{"formula": "bare monoclinic WO3(001)", "case": "ordered monolayer of the phosphonic acid C2H7O3P (R-PO(OH)2 → RPO3H* + H*, R = ethyl, H* on a surface anion), 3.69 molecules per nm², 2 per cell", "xc": "rev-vdW-DF2", "remark": "this kind of calculation missed its lab check; such changes were mostly too negative; protons moved, so the layer isn't quite the equation's product", "WF shift vs. uncoated substrate (flat-band vacuum-level step) [eV]": -1.81}
{"formula": "clean (001) surface of monoclinic HfO2", "case": "ordered monolayer of the thiol C2H6S (R-SH → RS* + H*, R = ethyl, H* on a surface anion), 3.79 molecules/nm², 1 per cell", "xc": "r2SCAN+rVV10 on rev-vdW-DF2 geometries", "remark": "this kind of calculation missed its lab check; such changes were mostly too negative", "WF shift vs. uncoated substrate (flat-band vacuum-level step) [eV]": -1.20}
{"formula": "hydroxylated α-Al2O3(0001) surface with 15.3 bridging OH groups per nm²", "case": "ordered monolayer of the silanetriol C12H12O3Si (O-H* + R-Si(OH)3 → O-Si(OH)2R* + H2O, R = biphenyl-4-yl), 3.41 molecules/nm², 2 per cell", "xc": "rev-vdW-DF2", "remark": "this kind of calculation missed its lab check; such changes were mostly too negative; the silanes aren't cross-linked", "WF shift vs. uncoated substrate (flat-band vacuum-level step) [eV]": 0.53}
{"formula": "(111) face of bare copper", "case": "ordered monolayer of the alcohol C4H10O (R-OH → RO* + ½ H2, R = butyl), 4.55 molecules/nm², 1 per cell", "xc": "rev-vdW-DF2", "remark": "this kind of calculation missed its lab check; such changes were mostly too negative", "ΔΦ [eV]": -1.65}
{"formula": "(0001) face of bare ruthenium", "case": "ordered monolayer of the thiol C2H6S (R-SH → RS* + ½ H2, R = ethyl), 4.54 molecules/nm², 2 per cell", "xc": "r2SCAN+rVV10 on rev-vdW-DF2 geometries", "remark": "this kind of calculation missed its lab check; such changes were mostly too negative", "ΔΦ [eV]": -2.40}
{"formula": "(110) face of bare molybdenum", "case": "ordered monolayer of the carboxylic acid C12H24O3 (R-COOH → RCOO* + ½ H2, R = 11-hydroxyundecyl), 3.58 molecules/nm², 1 per cell", "xc": "optB88-vdW on rev-vdW-DF2 geometries", "remark": "this kind of calculation missed its lab check; such changes were mostly too negative; noisy by about 0.05 eV; a carboxylate has bent over, and binds through its carbon too", "ΔΦ [eV]": -0.74}
{"formula": "(2×1) phase of H on Ge(100) with all dimers doubly occupied (one H per dimer atom)", "case": "ordered monolayer of the alkyne C14H26 (Ge-H* + R-C≡CH → Ge-CH=CHR*, R = dodecyl), 3.13 molecules/nm², 1 per cell", "xc": "r2SCAN+rVV10 on rev-vdW-DF2 geometries", "remark": "this kind of calculation missed its lab check; such changes were mostly too negative", "WF shift vs. uncoated substrate (flat-band vacuum-level step) [eV]": -0.78}
{"formula": "α-quartz SiO2(0001) with 9.7 geminal silanols per nm²", "case": "ordered monolayer of the aminosilane C10H17NSi (O-H* + R-SiMe2(NMe2) → O-SiMe2R* + HNMe2, R = phenyl), 1.95 molecules per nm², 2 per cell", "xc": "rev-vdW-DF2", "remark": "this kind of calculation missed its lab check; such changes were mostly too negative", "WF shift vs. uncoated substrate (flat-band vacuum-level step) [eV]": -0.92}
{"formula": "(111) face of bare silver", "case": "ordered monolayer of the thiol C11H24S (R-SH → RS* + ½ H2, R = undecyl), 5.56 molecules/nm², 2 per cell", "xc": "optB88-vdW on rev-vdW-DF2 geometries", "remark": "this kind of calculation missed its lab check; without the metal adatoms that real thiolates bind; such changes were mostly too negative; noisy by about 0.05 eV", "ΔΦ [eV]": -0.89}
{"formula": "TiO2 (anatase, (101) surface, no adsorbates)", "case": "ordered monolayer of the carboxylic acid C3H6O2 (R-COOH → RCOO* + H*, R = ethyl, H* on a surface anion), 3.45 molecules/nm², 2 per cell", "xc": "BEEF-vdW on rev-vdW-DF2 geometries", "remark": "this kind of calculation missed its lab check; such changes were mostly too negative", "WF shift vs. uncoated substrate (flat-band vacuum-level step) [eV]": -1.29}
{"formula": "(111) face of bare gold", "case": "ordered monolayer of the phosphonic acid C8H19O3P (R-PO(OH)2 → RPO3H* + ½ H2, R = octyl), 4.58 molecules/nm², 1 per cell", "xc": "optB88-vdW on rev-vdW-DF2 geometries", "remark": "this kind of calculation missed its lab check; such changes were mostly too negative; noisy by about 0.05 eV; without the herringbone reconstruction", "ΔΦ [eV]": -1.13}
{"formula": "(110) face of bare tungsten", "case": "ordered monolayer of the thiol C6H5F9S (R-SH → RS* + ½ H2, R = 1H,1H,2H,2H-perfluorohexyl), 2.83 molecules/nm², 1 per cell", "xc": "optB88-vdW on rev-vdW-DF2 geometries", "remark": "this kind of calculation missed its lab check; such changes were mostly too negative; noisy by about 0.05 eV", "ΔΦ [eV]": -0.19}
{"formula": "bare wurtzite ZnO(10-10)", "case": "ordered monolayer of the thiol C4H10S (R-SH → RS* + H*, R = butyl, H* on a surface anion), 2.98 molecules per nm², 1 per cell", "xc": "r2SCAN+rVV10 on rev-vdW-DF2 geometries", "remark": "this kind of calculation missed its lab check; such changes were mostly too negative", "WF shift vs. uncoated substrate (flat-band vacuum-level step) [eV]": -1.51}
{"formula": "(0001) face of bare cobalt", "case": "ordered monolayer of the thiol C8H18S (R-SH → RS* + ½ H2, R = octyl), 3.81 molecules/nm², 1 per cell", "xc": "r2SCAN+rVV10 on rev-vdW-DF2 geometries", "remark": "this kind of calculation missed its lab check; such changes were mostly too negative", "ΔΦ [eV]": -2.02}
{"formula": "H–Si(111) (one H on each surface Si)", "case": "ordered monolayer of the alkene C10H20 (Si-H* + R-CH=CH2 → Si-CH2CH2R*, R = octyl), 5.21 molecules/nm², 2 per cell", "xc": "rev-vdW-DF2", "remark": "this kind of calculation missed its lab check; such changes were mostly too negative", "WF shift vs. uncoated substrate (flat-band vacuum-level step) [eV]": -0.89}
{"formula": "unmodified TiN (100) surface", "case": "ordered monolayer of the alkyne C14H26 (R-C≡CH → RCC* + ½ H2, R = dodecyl), 3.2 molecules/nm², 2 per cell", "xc": "r2SCAN+rVV10 on rev-vdW-DF2 geometries", "remark": "this kind of calculation missed its lab check; such changes were mostly too negative", "ΔΦ [eV]": 0.87}